r2SCAN run on Zr2BaCAs2 (P4/mmm) finished: ρ_calc = 5.83 g/cm³, signed distance to the hull of all other phases (positive above) = 179 meV per atom, cohesive energy = 5.50 eV atom⁻¹, total density of states (TDOS) at E_F = 0.12 per eV per atom
r2SCAN+rVV10 run on SnHfN2 (R3m) finished: ρ_calc = 8.75 g/cm³, signed distance to the hull of all other phases (positive above) = 300 meV per atom, cohesive energy = 5.78 eV atom⁻¹
r2SCAN run on Cu9Al7Te16 (P-4) finished: ρ_calc = 5.36 g/cm³, signed distance to the hull of all other phases (positive above) = 2 meV per atom, cohesive energy = 3.40 eV atom⁻¹, total density of states (TDOS) at E_F = 0.27 per eV per atom
r2SCAN run on PbTa3HfB4 (Imm2) finished: ρ_calc = 13.23 g/cm³, signed distance to the hull of all other phases (positive above) = 211 meV per atom, cohesive energy = 7.01 eV atom⁻¹, total density of states (TDOS) at E_F = 0.35 per eV per atom
r2SCAN+rVV10 run on Be3MgTe4 (P63mc) finished: ρ_calc = 4.66 g/cm³, signed distance to the hull of all other phases (positive above) = 56 meV per atom, cohesive energy = 3.48 eV atom⁻¹
r2SCAN+rVV10 run on PbZn4SnO4 (P1) finished: ρ_calc = 6.97 g/cm³, signed distance to the hull of all other phases (positive above) = 117 meV per atom, cohesive energy = 3.68 eV atom⁻¹, total density of states (TDOS) at E_F = 0.11 per eV per atom
PBEsol run on delta′-Ti2N finished: ρ_calc = 4.93 g/cm³, signed distance to the hull of all other phases (positive above) = 17 meV per atom, total density of states (TDOS) at E_F = 0.40 per eV per atom [measured: Ti2N (P42/mnm): density = 4.913 g/cm³ (X-ray density)]
r2SCAN run on Ni2Y5IF (I4/mcm) finished: ρ_calc = 5.59 g/cm³, signed distance to the hull of all other phases (positive above) = 146 meV per atom, cohesive energy = 4.51 eV atom⁻¹, total density of states (TDOS) at E_F = 0.64 per eV per atom
PBEsol run on OsRuLaSi2 (I-4m2) finished: ρ_calc = 9.26 g/cm³, signed distance to the hull of all other phases (positive above) = -2 meV per atom, total density of states (TDOS) at E_F = 0.45 per eV per atom
r2SCAN run on P2O5 (P41212) finished: ρ_calc = 3.37 g/cm³, signed distance to the hull of all other phases (positive above) = 28 meV per atom, cohesive energy = 5.09 eV atom⁻¹ [measured: P4O10 (amorphous): cohesive energy = 1626.8 kcal/mol (298 K, thermochemical); P4O10 (hexagonal, R3c): density = 2.28 g/cm³]
r2SCAN run on Ta7TlO19 (P-6c2) finished: ρ_calc = 8.78 g/cm³, signed distance to the hull of all other phases (positive above) = 9 meV per atom, cohesive energy = 7.01 eV atom⁻¹
r2SCAN+U run on Mn3P2O8 (P21/c) finished: ρ_calc = 3.67 g/cm³, signed distance to the hull of all other phases (positive above) = -23 meV per atom [measured: Mn3P2O8 (phase not stated): density = 3.798 g/cm³ (X-ray cell)]
r2SCAN run on Li2MgPd2 (R-3m) finished: ρ_calc = 5.59 g/cm³, signed distance to the hull of all other phases (positive above) = 44 meV per atom, cohesive energy = 3.06 eV atom⁻¹, total density of states (TDOS) at E_F = 0.27 per eV per atom
r2SCAN run on LiInN (P-6m2) finished: ρ_calc = 5.66 g/cm³, signed distance to the hull of all other phases (positive above) = 62 meV per atom, cohesive energy = 3.22 eV atom⁻¹
r2SCAN+rVV10 run on Zr3Sb4 (I-43d) finished: ρ_calc = 7.59 g/cm³, signed distance to the hull of all other phases (positive above) = 145 meV per atom, cohesive energy = 4.78 eV atom⁻¹, total density of states (TDOS) at E_F = 0.22 per eV per atom
r2SCAN+rVV10 run on Sm5Sr16K3As2S22 (C2/m) finished: ρ_calc = 4.02 g/cm³, signed distance to the hull of all other phases (positive above) = 28 meV per atom
r2SCAN run on Ir6Ba3RbO19 (R3) finished: ρ_calc = 7.69 g/cm³, signed distance to the hull of all other phases (positive above) = 13 meV per atom, cohesive energy = 5.00 eV atom⁻¹, total density of states (TDOS) at E_F = 0.22 per eV per atom
r2SCAN+rVV10 run on Bi2PtNi (P-3m1) finished: ρ_calc = 13.38 g/cm³, signed distance to the hull of all other phases (positive above) = 66 meV per atom, cohesive energy = 4.17 eV atom⁻¹, total density of states (TDOS) at E_F = 0.53 per eV per atom
r2SCAN run on GaSi4C4N (C2) finished: ρ_calc = 3.87 g/cm³, signed distance to the hull of all other phases (positive above) = 50 meV per atom, cohesive energy = 6.04 eV atom⁻¹
r2SCAN run on NiReSiP (P63mc) finished: ρ_calc = 9.47 g/cm³, signed distance to the hull of all other phases (positive above) = 129 meV per atom, cohesive energy = 5.40 eV atom⁻¹, total density of states (TDOS) at E_F = 0.33 per eV per atom
r2SCAN run on In2Pt9Ta (P-3m1) finished: ρ_calc = 18.78 g/cm³, signed distance to the hull of all other phases (positive above) = 10 meV per atom, cohesive energy = 5.91 eV atom⁻¹, total density of states (TDOS) at E_F = 0.39 per eV per atom
r2SCAN run on GaNi2Co3 (C2/m) finished: ρ_calc = 9.07 g/cm³, signed distance to the hull of all other phases (positive above) = 86 meV per atom, cohesive energy = 4.47 eV atom⁻¹, total density of states (TDOS) at E_F = 0.68 per eV per atom
PBEsol run on V5Re4S (Cmcm) finished: ρ_calc = 12.80 g/cm³, signed distance to the hull of all other phases (positive above) = 54 meV per atom, total density of states (TDOS) at E_F = 0.53 per eV per atom
r2SCAN+rVV10 run on In3TeSe2 (P63cm) finished: ρ_calc = 5.52 g/cm³, signed distance to the hull of all other phases (positive above) = 15 meV per atom, cohesive energy = 3.21 eV atom⁻¹
r2SCAN run on CaLaZnPO4F4 (C2) finished: ρ_calc = 4.54 g/cm³, cohesive energy = 5.46 eV atom⁻¹
r2SCAN run on CaLi2SiO4 (I-42m) finished: ρ_calc = 2.97 g/cm³, signed distance to the hull of all other phases (positive above) = -19 meV per atom, cohesive energy = 5.57 eV atom⁻¹
r2SCAN run on Th4SrBa3O12 (R3c) finished: ρ_calc = 7.41 g/cm³, signed distance to the hull of all other phases (positive above) = 41 meV per atom, cohesive energy = 6.90 eV atom⁻¹
r2SCAN run on Ti4NdPb2NaO12 (Pm) finished: ρ_calc = 6.69 g/cm³, signed distance to the hull of all other phases (positive above) = 16 meV per atom
r2SCAN+U run on Ca10CoCr9O40 (P1) finished: ρ_calc = 3.16 g/cm³, signed distance to the hull of all other phases (positive above) = 42 meV per atom
r2SCAN+rVV10 run on ZrSiSe (P4/nmm) finished: ρ_calc = 5.94 g/cm³, signed distance to the hull of all other phases (positive above) = -110 meV per atom, cohesive energy = 5.74 eV atom⁻¹, total density of states (TDOS) at E_F = 0.10 per eV per atom [measured: density = 5.98 g/cm³ (tetragonal, X-ray density)]
r2SCAN run on Al7GaRu5 (I4mm) finished: ρ_calc = 7.18 g/cm³, signed distance to the hull of all other phases (positive above) = 21 meV per atom, cohesive energy = 5.28 eV atom⁻¹, total density of states (TDOS) at E_F = 0.19 per eV per atom
r2SCAN+rVV10 run on InHg2Sr (Fm-3m) finished: ρ_calc = 9.67 g/cm³, signed distance to the hull of all other phases (positive above) = 12 meV per atom, cohesive energy = 2.00 eV atom⁻¹, total density of states (TDOS) at E_F = 0.43 per eV per atom